Calculated properties

Formula; Space group; Case; Method; Result
AlInTi4N2; No. 187; -; GGA-PBE; "length of lattice vector a 3.043 angstrom; lattice constant c 13.86 angstrom; ρ_calc 5.397 g/cm3; average distance from each atom to its closest neighbor 2.298 angstrom"
ReMo3S8; No. 6; biaxially strained by -0.8% in the (001) plane; PBE+D3(BJ); "length of lattice vector a 5.419 angstrom; b-axis lattice constant 3.113 angstrom; lattice constant c 12.18 angstrom; ρ_calc 5.969 g/cm3; average distance from each atom to its closest neighbor 2.388 angstrom; minimum first-shell coordination distance d_min of Mo 2.391 angstrom"
Cu3Ni2; No. 139; -; GGA-PBEsol; "length of lattice vector a 2.482 angstrom; lattice constant c 17.67 angstrom; ρ_calc 9.394 g/cm3; average distance from each atom to its closest neighbor 2.478 angstrom; minimum first-shell coordination distance d_min of Cu 2.477 angstrom; maximum distance from Cu to its first-shell neighbors 2.528 angstrom"
Co3Ca2Sr2F14; No. 189; -; PBE+U; "length of lattice vector a 6.938 angstrom; lattice constant c 6.809 angstrom"
Y4AgHg2In; R-3m; -; r²SCAN; "length of lattice vector a 5.232 angstrom; lattice constant c 25.70 angstrom; ρ_calc 8.008 g/cm3; average distance from each atom to its closest neighbor 3.148 angstrom"
WHfO5; No. 6; -; GGA-PBEsol; "length of lattice vector a 3.875 angstrom; b-axis lattice constant 3.795 angstrom; lattice constant c 6.558 angstrom; ρ_calc 7.711 g/cm3; average distance from each atom to its closest neighbor 1.895 angstrom; cell angle beta (conventional cell) 98.99 deg"
W2Ta3C5; No. 71; biaxially strained by +1% in the (001) plane; GGA-PBE; "length of lattice vector a 3.158 angstrom; b-axis lattice constant 4.478 angstrom; lattice constant c 15.63 angstrom; ρ_calc 14.59 g/cm3; average distance from each atom to its closest neighbor 2.215 angstrom; minimum first-shell coordination distance d_min of W 2.206 angstrom"
CuSbS2O8; No. 6; biaxially strained by -2.4% in the (001) plane; GGA-PBEsol; "length of lattice vector a 4.642 angstrom; b-axis lattice constant 6.490 angstrom; lattice constant c 4.981 angstrom; ρ_calc 4.211 g/cm3; average distance from each atom to its closest neighbor 1.579 angstrom; minimum first-shell coordination distance d_min of Cu 1.982 angstrom"